First-principles data

Ge$_2$Si$_{17}$ (R3) was studied in HSE, where its theoretical band gap with SOC equals 1.10 eV.